Zr2GaSb3 in P-4m2, Sn substituting for Ga, 1 in 4 by r2SCAN → lattice constant a 3.961 Å, lattice constant c 8.781 Å, mean distance from the doped site to its 8 nearest neighbours 2.968 Å, change in volume per atom 1.626 %
monoclinic Pb4Cd3S7 in Cm, No. 8 by r2SCAN → lattice constant a 7.027 Å, lattice constant b 4.057 Å, lattice constant c 23.44 Å
rhombohedral CrRuFeGe in R3m, No. 160, silicon-on-germanium substitution, sublattice concentration 1/8 by PBEsol → lattice constant a 4.096 Å, lattice constant c 9.999 Å, mean distance from the doped site to its 8 nearest neighbours 2.476 Å, change in volume per atom -0.572 %
tetragonal ordered In0.8Al0.2P0.6Sb0.4 in I-4m2, No. 119, germanium-on-antimony substitution, sublattice concentration 1/6 by r2SCAN → lattice constant a 4.260 Å, lattice constant c 30.64 Å, mean distance from the doped site to its 4 nearest neighbours 2.548 Å, change in volume per atom -1.404 %
orthorhombic KTl4Br5 in Immm, No. 71 by r2SCAN → lattice constant a 4.707 Å, lattice constant b 6.664 Å, lattice constant c 23.63 Å
YLuTa2O8 in C2 by r2SCAN → lattice constant a 6.966 Å, lattice constant b 10.91 Å, lattice constant c 5.052 Å
monoclinic ordered Hf0.75Ti0.25N in C2/m, No. 12 by r2SCAN → lattice constant a 10.01 Å, lattice constant b 4.467 Å, lattice constant c 8.939 Å
BaNiRuGe2 in I-4m2, Fe substituting for Ru, 1 in 5 by r2SCAN → lattice constant a 4.043 Å, lattice constant c 12.62 Å, mean distance from the doped site to its 4 nearest neighbours 2.301 Å, change in volume per atom -0.971 %
Nb2WTiSi4 in Pmm2, Ta substituting for W, 1 in 4 by r2SCAN → lattice constant a 3.273 Å, lattice constant b 7.835 Å, lattice constant c 4.815 Å, mean distance from the doped site to its 12 nearest neighbours 2.841 Å, change in volume per atom 0.500 %
Cd3InGaO6 in R3m, N substituting for O (site 5 of 6), 4.17% N by r2SCAN → lattice constant a 3.462 Å, lattice constant c 44.65 Å, mean distance from the doped site to its 4 nearest neighbours 2.243 Å, change in volume per atom 0.318 %
tetragonal Fe2CoGa in P4/mmm, No. 123, palladium-on-cobalt substitution, sublattice concentration 1/8 by PBEsol → lattice constant a 3.541 Å, lattice constant c 3.719 Å, mean distance from the doped site to its 12 nearest neighbours 2.603 Å, change in volume per atom 1.363 %
monoclinic SrPd in P21/m, No. 11 by r2SCAN → lattice constant a 4.258 Å, lattice constant b 4.516 Å, lattice constant c 6.060 Å, density 5.908 g/cm³, mean distance to the nearest neighbour 2.980 Å, mean distance from Sr to its 7 nearest neighbours 3.211 Å